First-principles data

Q: What does LC-ωPBE give for a dangling bond of N3≡Ga• type near the SiO2 interface with both polar faces of Al0.25Ga0.75N (0.6 Å into the Al0.25Ga0.75N from interface 1, the metal face, (0001), of Al0.25Ga0.75N against SiO2, total charge 0, reaction: Ga• + HCl → Ga-Cl + H) (remark: one path at one site in one model; the released atom ends up bonded, not free; an end point may not be fully relaxed; may include a change elsewhere in the stack; not checked against measurements)?
A: The energy of the final state relative to the neutral dangling bond alone and HCl in the gas is -0.09 eV and the reaction energy from separated reactants to separated products is 0.71 eV.